Calculations on the Mo Σ11(332) grain boundary with r2SCAN (CP2K, on a learned potential's structure, transmission mesh ang: 130) yield a specific resistance AR of 0.829 fΩ m².

Calculations on a Σ11(113) grain boundary in Cu with its roomy atom taken out with r2SCAN (our DFT code, on a learned potential's structure) yield a specific resistance AR of 0.062 fΩ m².

Calculations on a Σ11(113) grain boundary in Cu with substitutional O at the loose site and a vacancy at the tight site in a 3-fold supercell with r2SCAN (CP2K, on a learned potential's structure, mesh ang: 28, transmission mesh ang: 130) yield a specific resistance AR of 0.552 fΩ m².

Calculations on a Σ5(310) grain boundary in Cu with S for its roomy atom with r2SCAN (our DFT code, on a learned potential's structure, cutoff ev: 520, mesh ang: 28, transmission mesh ang: 130) yield a specific resistance AR of 0.899 fΩ m².

Calculations on a (11-23) grain boundary in Ru, second form, with S in hole 1 with LDA (SIESTA, on a learned potential's structure, single-ζ, mesh ang: 45, transmission mesh ang: 260) yield a specific resistance AR of 0.658 fΩ m².

Calculations on a Σ9(221) grain boundary in Mo (structure 2) with S at interstitial site 1 with r2SCAN (CP2K, on a learned potential's structure, mesh ang: 28, transmission mesh ang: 130) yield a specific resistance AR of 1.053 fΩ m².

Calculations on a Ru (10-12) GB with O segregated to interstice 1, C to the expanded substitutional site and S to the compressed substitutional site with r2SCAN (our DFT code, on a learned potential's structure) yield a specific resistance AR of 1.083 fΩ m².

Calculations on a (10-13) grain boundary in Ru with C in hole 1 and C in hole 2 with r2SCAN (our DFT code, on a learned potential's structure, transmission mesh ang: 130) yield a specific resistance AR of 0.735 fΩ m².

With LDA (CP2K, on a learned potential's structure, grid ry: 600, mesh ang: 28, transmission mesh ang: 130), we obtain for a (11-24) ruthenium grain boundary with the atom at the spacious site removed a specific resistance AR of 0.635 fΩ m².

Calculations on a (10-12) grain boundary in Ru with S in hole 1 and O for its roomy atom with r2SCAN (CP2K, on a learned potential's structure, mesh ang: 28, transmission mesh ang: 130) yield a specific resistance AR of 1.137 fΩ m².

With LDA (CP2K, on a learned potential's structure, mesh ang: 28, transmission mesh ang: 130), we obtain for the Cu Σ9(221) grain boundary with S at interstitial site 1, C at interstitial site 3, a vacancy at the loose site and substitutional S at the tight site a specific resistance AR of 1.770 fΩ m².

With r2SCAN (our DFT code, on a learned potential's structure), we obtain for the Σ3(112) grain boundary of iridium with solute N in interstice 1 a specific resistance AR of 0.568 fΩ m².

Calculations on the Rh Σ3(111) grain boundary with P substituted at both the loose and tight sites (2× supercell) with r2SCAN (our DFT code, on a learned potential's structure, cutoff ev: 600, lead ang: 28, mesh ang: 44, transmission mesh ang: 220) yield a specific resistance AR of 1.281 fΩ m².

With r2SCAN (CP2K, on a learned potential's structure, mesh ang: 28, transmission mesh ang: 130), we obtain for the Σ3(112) grain boundary of iridium with solute Cl in interstice 1 a specific resistance AR of 0.938 fΩ m².

Calculations on the Σ7(123) grain boundary of Mo with one C atom added in cavity no. 1 with r2SCAN (CP2K, on a learned potential's structure, mesh ang: 30, transmission mesh ang: 130) yield a specific resistance AR of 0.846 fΩ m².

Calculations on the B-doped Rh Σ27(115) grain boundary (interstitial site 1) with r2SCAN (CP2K, on a learned potential's structure, mesh ang: 28, transmission mesh ang: 130) yield a specific resistance AR of 0.422 fΩ m².